crystal  symmetry  system  method  result
Ti₃Ru₂Au intermetallic  P4/mmm  -  DFT (r2SCAN)  quadrupole coupling size (Au) 33.9 MHz; highest NQR line (Au) 16.9 MHz
SrIr4In8  I4/mmm  -  DFT (r2SCAN)  quadrupole coupling size (Ir) 215 MHz; highest NQR line (Ir) 108 MHz
Ca₂PtGa₃ intermetallic  P6₃/mmc  -  DFT (r2SCAN)  field gradient Vzz (Pt) -0.65 ×10²¹ V/m²; field gradient's asymmetry (Pt) 0.00
rubidium bismuth fluoride Rb₃BiF₇  Cm  -  hybrid DFT (HSE06)  sizes of the largest moments within atomic spheres (Bi) 0.16 μB; sizes of the largest moments within atomic spheres (F) 0.11 μB
copper cadmium gallium selenide CuCd₂GaSe₄  I4̄2m  -  GW (G₀W₀@r2SCAN)  theoretical band gap 1.4 eV
Ag₂Au₃Zn₇ intermetallic  P2/m  -  DFT (r2SCAN)  field gradient Vzz (Ag) 2.71 ×10²¹ V/m²
niobium manganese germanide NbMnGe  P4/nmm  -  r2SCAN + SOC  orbital moments (spins along c, Nb) -0.003 μB; orbital moments (spins along c, Mn) 0.017 μB; orbital moments (spins along a, Nb) -0.011 μB; orbital moments (spins along a, Mn) 0.029 μB
Fe2Pt  P63/mmc  -  DFT (r2SCAN)  field gradient Vzz (Pt) 1.25 ×10²¹ V/m²; field gradient's asymmetry (Pt) 0.00
strontium nickel iridium silicide SrNiIrSi₂  I4̄m2  193Ir Mössbauer spectroscopy  DFT (r2SCAN)  quadrupole splitting (Ir) -1.33 mm/s; field gradient Vzz (Ir) -8.65 ×10²¹ V/m²; field gradient's asymmetry (Ir) 0.00
Mg₈IrCu₂ intermetallic  C2/m  -  DFT (r2SCAN)  field gradient Vzz (Ir) -5.37 ×10²¹ V/m²; field gradient's asymmetry (Ir) 0.50; quadrupole coupling size (Ir) 106 MHz; highest NQR line (Ir) 55.2 MHz
Sr₂PtCu intermetallic  P2₁/m  -  DFT (r2SCAN)  field gradient Vzz (Pt) 14.0 ×10²¹ V/m²; field gradient's asymmetry (Pt) 0.44
Ta3Nb4Au2  C2/m  -  DFT (r2SCAN)  field gradient Vzz (Au) 11.5 ×10²¹ V/m²; field gradient's asymmetry (Au) 0.35; quadrupole coupling size (Au) 152 MHz; highest NQR line (Au) 77.3 MHz